DFT results

Task: estimate the LAK on r2SCAN geometries result for an O atom (neighbours Ga at 1.85 Å (which has 4 O), Zn at 1.89 Å (3 O), Zn at 1.98 Å (4 O); 3.93 Å from the defect) at an O vacancy (charge +2; the missing O was bonded to 2 Ga and 1 Zn; nearest metals Zn at 1.8 Å, Ga at 2.2 Å, Ga at 2.3 Å, Zn at 2.9 Å and Zn at 3.4 Å) in amorphous InGaZnO$_4$ (a-InGaZnO$_4$) (remark: such values missed their lab check; a learned potential made the glass).
Answer: quadrupole coupling C_Q of ¹⁷O 4.89 MHz and field-gradient asymmetry η 0.25